formula	space group	case	method	result
CuRbO	I4/mmm	at 300 K	r²SCAN	frequency below which phonons contribute 50% of κL 35 1/cm; frequency below which phonons contribute 90% of κL 77 1/cm
Na3Ca3AlP4	P63mc	at 600 K	r²SCAN	a-axis phonon thermal conductivity κph 1.1 W m-1 K-1; b-direction phonon thermal conductivity kph 1.1 W m-1 K-1; lattice thermal conductivity along the c axis 1.2 W m-1 K-1